First-principles data

| crystal | space group | system | method | remark | result | experimental value |
|---|---|---|---|---|---|---|
| Hf4SbAs2P | P-6m2 | In substituting for Sb, 1 in 4 | optB88-vdW | - | DOS within ~0.4 eV of EF 0.383 states/eV per atom | - |
| Ca3Ag2Zn | Cmmm | (100) surface, 10.2 Å film | DFT-PBEsol | - | E_surf 0.66 J/m^2 | - |
| Ti3C2Si | P6_3/mmc, #194 | Nb-on-Si substitution, 1 of 8 replaced | r²SCAN+D3(BJ) | - | ΔE_sub 2.09 eV | - |
| IrO3 | R-3c, #167 | (11-20) slab, thickness t = 4.8 Å | DFT-r2SCAN | - | nearest-neighbor distance averaged over all atoms 1.808 Å; film thickness measured between the outermost atomic centers 5.122 Å; separation of the closest pair of atoms 1.712 Å | - |
| InMg5 | R32, #155 | (10-10) slab, thickness t = 7.9 Å | DFT-HSE06 | - | DOS within ~0.2 eV of EF 0.388 states/eV per atom | - |
| InAgS2 | Pmn2_1, #31 | (1 0 0) slab, thickness t = 4.1 Å | DFT-HSE06 | - | theoretical band gap 2.59 eV | bulk InAgS2 (orthorhombic): band gap = 1.98 eV (bulk value) |
| SrHOBr | C2/m, #12 | (0 1 0) slab, thickness t = 6.4 Å | MS1 | doubtful: it includes the strain energy of another functional's geometry | E_surf 0.41 J/m^2 | - |
| Ir2TaZr | P4/mmm, #123 | (1 1 0) slab, thickness t = 4.2 Å | HSE12s | - | theoretical band gap 0.00 eV | - |
| WCr | P4/nmm | (001) surface, 12.0 Å film | HSE12s | doubtful: it includes the strain energy of another functional's geometry | E_surf 4.43 J/m^2 | - |
| ordered CuS0.5Te0.5 | I-42d, #122 | neutral antisite S on the Te sublattice, vs. pure elements, 32 atoms/cell | DFT-r2SCAN | - | energy of formation -0.30 eV | - |
| SnPbS2 | P2_1/c, #14 | In-on-Pb substitution, 1 of 8 replaced | r²SCAN+rVV10 | - | ΔE_sub 0.73 eV | - |
| La8N2P4BiSb | Amm2, #38 | - | DFT-PBEsol | - | mean interatomic distance between antimony and its 6 nearest neighbouring atoms 3.394 Å | - |
| AgOF | - | slab cut parallel to the (010) plane, with a thickness of about 10 Å, orientation given in the ordered crystal's own axes | DFT-PBEsol | - | unit-cell parameter a 4.848 Å; unit-cell parameter b 7.540 Å; nearest-neighbor distance averaged over all atoms 1.877 Å | - |
| TaNa2CsSe3S | Cm, #8 | - | WC | doubtful: it includes the strain energy of another functional's geometry | excess enthalpy over a mechanical mixture of I-42m CsNa2TaS4 and I-42m CsNa2TaSe4 -1.347 meV atom⁻¹ | - |
| Heusler InAg2Y | - | - | r²SCAN+rVV10 | - | E_form -0.43 eV/atom | - |
| Sr2SiO4 | P21/m | - | SevenNet-l3i5 (machine-learned potential) | - | V/N 15.4 Å³/atom | - |